Simulation summary

Task: estimate the RPBE at r²SCAN's lattice result for Cd on In's site next to P on In's site in zinc-blende InP (F-43m) (charge +1, Cs symmetry, local vibrational mode: the 3rd highest of 9 found about its light atoms) (remark: further local modes may be missing).
Answer: vibrational wavenumber in the harmonic approximation using a cell with 64 sites and a single k point 377 cm^-1

Q: What does r2SCAN meta-GGA give for Be on Ga's site next to Mn on Ga's site in wurtzite GaN (P63mc) (charge +1, Cs symmetry, further mode above the host's phonon bands: the only one, largest on an N with 1 Mn, 2 Ga and 1 Be as neighbours)?
A: The harmonic wavenumber is 770 cm^-1.

Q: What does r²SCAN+rVV10 give for the band of the symmetric N-H stretch of weakly hydrogen-bonded NH2 bonded to Si (5 modes per cell) at the reacting site before the step N-MoF5* + NH3 → N-MoF4(NH2)* + HF (earlier: MoF6 binds at N-H and loses F as HF; one surface proton had also moved) on NH2/NH-terminated β-Si3N4(0001) (6.0 NH2 nm⁻², 6.0 NH nm⁻²) (supercell cross-section 1.5 nm²) (remark: such values missed their lab check in r2SCAN+rVV10)?
A: The mean harmonic wavenumber weighted by IR intensity is 3514 cm^-1 and the harmonic frequency with H replaced by D is 2542 cm^-1.

Task: estimate the r2SCAN meta-GGA result for boron on the magnesium site next to an oxygen monovacancy in periclase (magnesia) (charge 0, Cs symmetry, local vibrational mode: the highest of 2) (remark: its lab check passed, but had no case like this).
Answer: harmonic wavenumber 771 cm^-1 and harmonic vibrational frequency with the defect's ¹¹B replaced by ¹⁰B 791 cm^-1

Task: estimate the r²SCAN+rVV10 result for the band of the O-H stretch of OH bonded to Hf (the lower in wavenumber of 2 such; one mode per cell) at the reacting site after the step Hf-O-H* + SiMe3(NMe2) → Hf-O-SiMe3* + HNMe2 (earlier: HfCl4 binds at O-H and loses Cl as HCl, then H2O replaces the grafted group's Cl with OH, releasing HCl (three times)) on hydroxylated (101) face of α-cristobalite SiO2 with 4.9 OH nm⁻² present as single silanols (supercell cross-section 1.6 nm²) (remark: such values missed their lab check in r2SCAN+rVV10; the product may have lower forms).
Answer: harmonic wavenumber 3810 cm^-1, anharmonic frequency (Morse estimate) 3626 cm^-1 and harmonic frequency with H replaced by D 2773 cm^-1

Q: What does rev-vdW-DF2 give for the band of the O-H stretch of OH bonded to Ga (one mode per cell) at the reacting site before the step O-SiH3* + H2O → O-SiH2(OH)* + H2 (earlier: SiH3(NiPr2) binds at O-H and loses NiPr2 as HNiPr2) on amorphous InGaZnO4 surface with 6.9 OH groups per nm² (supercell cross-section 1.2 nm²) (remark: such values missed their lab check in r2SCAN+rVV10; one small patch, and a learned potential made the glass)?
A: The harmonic wavenumber is 3671 cm^-1.

Task: estimate the HSE06 hybrid DFT result for C on S's site next to F on S's site in 2H-MoS2 (P63/mmc) (2H polytype, at the measured lattice, charge 0, C3v symmetry, local vibrational mode: the 2nd highest of 2, 2-fold degenerate).
Answer: harmonic wavenumber 627 cm^-1

Q: What does DFT (PBEsol) give for the band of the symmetric N-C stretch of CH3 bonded to N (mixed with the rock of CH3 bonded to N; 3 modes per cell) at the reacting site after the step Si-H* + Hf(NMe2)4 → Si-Hf(NMe2)3* + HNMe2 on 4H-SiC(0001), with one H on each top Si atom (1.0 nm² cell) (remark: the product may have lower forms)?
A: The mean harmonic wavenumber weighted by IR intensity is 960 cm^-1.

Task: estimate the r2SCAN meta-GGA result for phosphorus on the sulfur site in sphalerite (zinc(II) sulfide) (charge +3, C1 symmetry, local vibrational mode: the highest of 4 found about its light atoms, mainly a stretch of S-P) (remark: the defect has a further local mode, which wasn't calculated; the cell may be too small).
Answer: harmonic wavenumber 438 cm^-1, vibrational wavenumber in the harmonic approximation using a cell with 64 sites and a single k point 437 cm^-1 and harmonic wavenumber ω for ³⁴S labelling of a single ³²S site at a distance of 2.17 Å from the defect P atom 434 cm^-1

Task: estimate the rev-vdW-DF2 result for the band of the symmetric W-O stretch of O bonded to C and two W (one mode per cell) at the reacting site after the step Ru(dmbd)(CO)3 → Ru(dmbd)(CO)2* + CO* (dmbd = 2,3-dimethylbutadiene) on bare W(110) (1.1 nm² cell) (remark: such values missed their lab check in r2SCAN+rVV10; the product may have lower forms).
Answer: harmonic wavenumber 406 cm^-1

Task: estimate the rev-vdW-DF2 result for the band of the skeletal bend at C bonded to three C and Pt (mixed with the skeletal bend at Pt bonded to seven C and two Ru; skeletal bend at CH bonded to two C and Pt; the lower in wavenumber of 2 such; one mode per cell) at the reacting site after the step Pt(MeCp)Me3 → Pt(MeCp)Me2* + Me* on Ru(0001) with a (2×2) O adlayer at quarter-monolayer coverage in hcp hollows (supercell cross-section 1.0 nm²) (remark: such values missed their lab check in r2SCAN+rVV10; the product may have lower forms).
Answer: harmonic wavenumber 325 cm^-1

Task: estimate the DFT (PBEsol) result for the band of the bend of OH bonded to Si (mixed with the Si-O stretch of OH bonded to Si; motion of the slab's own bonds; one mode per cell) on Si0.5Ge0.5(100), with OH on each dimer's Si and H on its Ge, on alternate sides of the row (1.2 nm² cell) (remark: one random arrangement of the alloy).
Answer: harmonic wavenumber 859 cm^-1